Compound & Case & Method & Remark & Distance from O to its nearest bonded Mo neighbour [Å] & Maximum bond distance r$_{max}$(O–Mo) [Å] & Bond length between surface O and adsorbate Mo [Å] \\
\hline
Mo(110) with half a monolayer of O adsorbed at three-fold hollows in a (2×1) pattern & surface O atom (bonded to 3 Mo, and to Mo of the adsorbate; 0.1 Å above the adsorbate-free surface's top heavy atom) beside intact adsorbed MoOCl4, adsorbed at an areal density of 0.89/nm² & r²SCAN+rVV10 & partly dissociated, with a bond stretched by over 18%; at best metastable, as a reacted form is lower & 2.07 & 2.11 & 2.31 \\